DFT results

## (0 1 0) honeycomb layered Na₃SbCo₂O₆ surface, 13.6 Å thick film
DFT-PBEsol results
surface energy per unit area: 0.70 J/m2

## NbCs₂SeCl₅ (I4mm)
DFT (LDA) results
remark: doubtful: it includes the strain energy of another functional's geometry
enthalpy of formation: -1.71 eV/atom